DFT results

* Si(111):OH (one OH bound to each first-layer Si), etch step (*Si)3Si(OH) + HF(g) + HF(g) → (*Si)3SiF + HF(g) + H2O(g) (HF replacing OH, with a second HF as the proton's relay), supercell cross-section 1.15 nm²: r²SCAN+rVV10 change in outward dipole moment per cell from the initial surface to the transition state -0.19 e Å, Hirshfeld (stockholder) charge of the reacting silicon atom in the activated complex 0.18 e, Hirshfeld (stockholder) charge of the reacting oxygen atom in the activated complex -0.15 e, change in outward dipole moment per cell after the reaction step and removal of any gaseous product, relative to the surface before the step -0.13 e Å
* noncrystalline Ta2O5 surface with 4.7 OH per 100 Å², etch step *Ta + *OH + HBr(g) → *Ta-Br + H2O(g) (HBr turning OH into H2O), r(Ta–O) 1.86, 1.90, 1.93, 1.97, 2.16 and 2.17 Å in the initial state, 1.27 nm² cell: r²SCAN+rVV10 (remark: one patch of a glass that a learned potential made; the saddle covers only a later part of the step; the surface is metastable, as it has a lower form) change in outward dipole moment per cell from the initial surface to the transition state -0.58 e Å
* AlN(10-10), otherwise clean, reaction OH* → O* + H* (decomposition of an adsorbed fragment; the group's H moves to a surface N atom that is three or more bonds from its site, and its O atom bonds to a surface Al atom that is two bonds from its site) at two bonded surface atoms (Al-OH and N-H), slab area 1.23 nm² per cell: r²SCAN+rVV10 change in the outward cell dipole on forming the adsorbed products, relative to the surface before the step 0.03 e Å
* Si0.5Ge0.5(100)-(2×1), with one H on each dimer atom, etch step (*Ge)2(*SiH)Ge• + C2F6(g) → (*Ge)2(*SiH)GeF + CF3(CF2)(g) (the dangling bond taking F from C2F6), 1.22 nm² cell: r²SCAN+rVV10 (remark: one random arrangement of the alloy) change in outward dipole moment per cell from the initial surface to the transition state 0.00 e Å, Hirshfeld (stockholder) charge of the reacting germanium atom in the activated complex 0.10 e, Hirshfeld (stockholder) charge of the reacting fluorine atom in the activated complex -0.19 e, Hirshfeld (stockholder) charge of the reacting carbon atom in the activated complex 0.22 e, change in outward dipole moment per cell after the reaction step and removal of any gaseous product, relative to the surface before the step -0.21 e Å